DFT results

[DFT-PBEsol] tetragonal ZrV2Ga4(101) surface (I4/mmm, no. 139), 8.0 Å thick layer: surface energy σ = 1.76 J/m^2
[DFT-r2SCAN] monoclinic Ti4CuBi2 (C2/c, no. 15): lattice parameter a = 11.68 Å, lattice parameter b = 10.64 Å, cell parameter along the c axis = 4.821 Å
[v2-sregTM] Hf3AlC2 MAX phase (P63/mmc): density of states N(E) averaged over approximately EF ± 0.4 eV = 0.246 states/eV per atom
[LAK] monoclinic MgSbSe2Br(110) surface (C2/m, no. 12), 11.3 Å thick layer: ionization potential = 5.92 eV
[DFT (LDA)] half-Heusler ZrIrAs (F-43m, no. 216), neutral antisite arsenic on the zirconium sublattice, relative to the pure elements, supercell of 48 atoms (remark: doubtful: it includes the strain energy of another functional's geometry): formation enthalpy = 2.54 eV
[DFT-HSE06] PbCdSnS3 (P3m1): lattice parameter a = 4.072 Å, cell parameter along the c axis = 9.928 Å
[DFT-r2SCAN] trigonal BiGaTeO6(11-20) surface (P312, no. 149), 7.8 Å thick layer: ionization potential = 7.31 eV
[r2SCAN+SOC] orthorhombic La5Rh2Ge (Fmmm, no. 69), substitutional arsenic impurity at the germanium site, 1/4 substitution (remark: doubtful: it includes the strain energy of another functional's geometry): substitution energy = -1.14 eV
[r2SCAN+D3(BJ)] trigonal ZrSn4S6Se4 (P3m1, no. 156), substitutional tellurium impurity at the sulfur site (site 4 of 6), 1/18 substitution: lattice parameter a = 3.738 Å, cell parameter along the c axis = 30.45 Å, mean dopant-site bond length (CN = 3) = 2.871 Å, per-atom volume change ΔV/V0 = 1.628 %
[DFT-r2SCAN] CrB, thin film exposing the (100) face, ~9 Å thick, outermost Cr replaced by Mo: WF = 4.57 eV
[SevenNet-0 (machine-learned potential)] RbLiSnCl6 (P312): compression modulus = 14 GPa
[vdW-DF] MgAu5Ag2 (C2/m), Cd substituting for Mg, 1 in 4: density of states N(E) averaged over approximately EF ± 0.4 eV = 0.269 states/eV per atom
[DFT-PBEsol] hexagonal HfPdNiAl (P63mc, no. 186): average volume per atom = 15.3 Å³ per atom
[DFT (LDA)] Sc2V2O7 (C2/m): total magnetic moment per atom = 0.18 μ_B/atom
[PBEsol+DMFT] orthorhombic Ni2PO5 (Fddd, no. 70), substitutional carbon impurity at the phosphorus site, 1/4 substitution: largest screened d-shell local moment in the paramagnetic phase = 1.408 Bohr magnetons, highest instantaneous on-site magnetic moment of the d electrons = 1.646 Bohr magnetons
[r2SCAN+SOC] rhombohedral YB (R-3m, no. 166), substitutional chlorine impurity at the boron site, 1/14 substitution (remark: doubtful: it includes the strain energy of another functional's geometry): substitution energy = 0.64 eV
[DFT-HSE06] monoclinic Sr2TaN3(001) surface (C2/c, no. 15), 18.7 Å thick layer: theoretical bandgap energy = 2.77 eV
[DFT-r2SCAN] SrCaNiZn (R3m), neutral Ca-on-Zn antisite, 28-atom cell: mean radial shift ⟨Δr⟩ of the defect's first neighbours (negative if inward) = 0.185 Å, max. displacement of host atoms = 0.557 Å
[mBEEF] ScGeO (P4/nmm), (100) surface, 9.2 Å film: WF = 3.75 eV
[DFT-PBEsol] orthorhombic Zr2RuRh (Amm2, no. 38): average volume per atom = 17.4 Å³ per atom
[DFT-r2SCAN] Ta3W3Mo2 (Amm2), Bi substituting for Ta (next to 2 Mo, 2 Ta and 4 W), 1 in 12: lattice parameter a = 4.551 Å, lattice parameter b = 9.116 Å, cell parameter along the c axis = 6.427 Å, mean dopant-site bond length (CN = 8) = 2.848 Å, per-atom volume change ΔV/V0 = 1.277 %
[HSE12s+SOC] Ti2Mo3Si4 (P21/c), (010) surface, 13.2 Å film (remark: doubtful: it includes the strain energy of another functional's geometry): surface energy σ = 2.30 J/m^2
[DFT-PBEsol] ScIn2Al2N5 (Cm): average volume per atom = 13.0 Å³ per atom
[rVV10] trigonal ZrSnS2Se2 (P-3m1, no. 164), substitutional antimony impurity at the tin site, 1/4 substitution (remark: doubtful): total magnetic moment per cell = 0.480 Bohr magnetons, highest spin moment of any atom = 0.058 Bohr magnetons